{"compound": "trigonal Ba₈Pt₇HfTe₈O₄₈", "space_group": "P312, no. 149", "method": "r²SCANh", "formation energy [eV/atom]": -1.68}
{"compound": "In(TeO3)F", "space_group": "P21/c", "method": "HSE06+D3", "net magnetic moment [μB/atom]": 0.00}
{"compound": "rhombohedral NaLuTe₂", "space_group": "R3̄m, no. 166", "method": "an optimally tuned hybrid (PBE-based, with a spin-orbit correction)", "calculated excess of the least direct gap over the band gap, by the optimally tuned hybrid [eV]": 1.33}
{"compound": "Sc5Pb3", "space_group": "P63/mcm", "method": "r²SCAN+rVV10", "shear modulus [GPa]": 51, "Young's modulus [GPa]": 124}
{"compound": "tetragonal ordered Zr₀.₅Ti₁.₅Ge", "space_group": "I4mm, no. 107", "method": "r2SCAN meta-GGA", "formation energy [eV/atom]": -0.72}
{"compound": "Pd5Se", "space_group": "C2/m", "method": "r2SCAN meta-GGA", "bulk modulus [GPa]": 157}
{"compound": "LaNi2As2", "space_group": "P4/nmm", "system": "(112) surface", "method": "RPBE", "remark": "on (112), next to La and Ni", "energy of H2's fragments side by side in RPBE [eV]": 0.01}
{"compound": "monoclinic In₂Ti₂O₇", "space_group": "C2/m, no. 12", "method": "HSE06 hybrid DFT", "calculated least direct gap [eV]": 4.86, "calculated band gap with spin-orbit coupling [eV]": 4.86}
{"compound": "MgAl2O4 spinel", "space_group": "Fd-3m", "method": "r²SCAN+U+rVV10", "density [g/cm³]": 3.59, "measured": "density 3.582 g/cm³ (spinel, 299 K, X-ray cell volume)"}
{"compound": "(011)-oriented orthorhombic Ba₄SbCl₅ surface", "space_group": "Immm, no. 71", "method": "r2SCAN meta-GGA", "surface energy [J/m2]": 0.18}
{"compound": "LiMgAs", "space_group": "F-43m", "method": "HSE06 hybrid DFT", "volume [Å³/atom]": 19.5}
{"compound": "triclinic Er₄Zr₃O₁₂", "space_group": "P1̄, no. 2", "system": "interstitial Zr", "method": "the study of a defect in HSE06 (with r²SCAN's lattice and size correction)", "remark": "4f levels left out", "defect's donor level by HSE06, below the conduction-band bottom [eV]": 0.91, "defect's acceptor level by HSE06, above the valence-band top [eV]": 4.97, "defect's deepest level by HSE06, from the nearer band edge [eV]": 1.92}
{"compound": "hexagonal LaI₂F", "space_group": "P6₃/mmc, no. 194", "method": "HSE06 hybrid DFT", "calculated least direct gap [eV]": 3.70}
{"compound": "(210)-oriented cubic Fe₃Al surface", "space_group": "Fm3̄m, no. 225", "method": "r2SCAN meta-GGA", "work function [eV]": 4.31}
{"compound": "(110)-oriented orthorhombic CrFe₄ surface", "space_group": "Fmmm, no. 69", "method": "r2SCAN meta-GGA", "work function [eV]": 4.06}
{"compound": "(101̄4)-oriented NASICON-type CaTi₄(PO₄)₆ surface", "method": "r2SCAN meta-GGA", "surface energy [J/m2]": 0.95}
{"compound": "(001)-oriented tetragonal La₂O surface", "space_group": "P4/mmm, no. 123", "method": "r²SCAN+rVV10", "surface energy [J/m2]": 0.94}
{"compound": "YNiZn", "space_group": "P-62m", "method": "r2SCAN meta-GGA", "volume [Å³/atom]": 17.6}
{"compound": "rhombohedral CaLa₇Y₂₄O₄₈", "space_group": "R3̄, no. 148", "method": "HSE06 hybrid DFT", "calculated band gap [eV]": 0.00}
{"compound": "monoclinic Cd₃₁TiO₁₆Te₁₆", "space_group": "C2, no. 5", "method": "r2SCAN meta-GGA", "bulk modulus [GPa]": 64}
{"compound": "Mg2In2Te5", "space_group": "P-3m1", "method": "r2SCAN meta-GGA", "volume [Å³/atom]": 33.2}
{"compound": "(221)-oriented cubic RhPd₃Si₈ surface", "space_group": "Pm3̄m, no. 221", "method": "r2SCAN meta-GGA", "surface energy [J/m2]": 0.99}
{"compound": "monoclinic ordered Ga₀.₇₅Al₀.₂₅N", "space_group": "Pm, no. 6", "method": "the study of doping limits (r²SCAN, against HSE06's band edges)", "n-type doping limit below the conduction-band bottom [eV]": -0.84, "p-type doping limit above the valence-band top [eV]": 0.29}
{"compound": "(101)-oriented orthorhombic CaMgPd surface", "space_group": "Pnma, no. 62", "method": "RPBE", "adsorption energy of O by RPBE [eV]": -1.96, "adsorption energy of CO by RPBE [eV]": -0.87, "adsorption energy of O less that of CO by RPBE [eV]": -1.09}
{"compound": "(110)-oriented tetragonal ordered CdSn₀.₅Si₀.₅P₂ surface", "space_group": "I4̄, no. 82", "method": "r2SCAN meta-GGA", "surface energy [J/m2]": 0.75}
{"compound": "Ti2SnO6", "space_group": "C2/m", "method": "HSE06 hybrid DFT", "volume [Å³/atom]": 11.4}
{"compound": "(111)-oriented tetragonal Hf₂GaSb₃ surface", "space_group": "P4̄m2, no. 115", "method": "r2SCAN meta-GGA", "surface energy [J/m2]": 1.04}
{"compound": "triclinic Ag₈Hg₃Ge₄MoTe₈S₈", "space_group": "P1, no. 1", "method": "r²SCAN+rVV10", "volume [Å³/atom]": 26.6}
{"compound": "monoclinic Zn₃TeSe₂", "space_group": "Cc, no. 9", "system": "substitutional Ge impurity at the Se site", "method": "the study of a defect (r²SCAN+rVV10, against HSE06's band edges, with one trapped carrier's self-interaction removed)", "defect's formation energy in mid-gap, under the growth that favours it [eV]": 1.92, "defect's formation energy in mid-gap on its cheapest site, under the growth that favours it [eV]": 1.92}
{"compound": "zinc-blende InSb", "space_group": "F-43m", "method": "HSE06 hybrid DFT", "remark": "without spin-orbit coupling", "calculated band gap [eV]": 0.26, "measured": "band gap 0.17 eV (zincblende, 300 K)"}
{"compound": "monoclinic Na₂SnSe₃", "space_group": "P2₁/c, no. 14", "method": "HSE06 hybrid DFT", "calculated band gap [eV]": 2.29}
{"compound": "Zr5CuBi3", "space_group": "P63/mcm", "system": "(11-20) surface", "method": "DFT (PBEsol)", "work function [eV]": 3.98}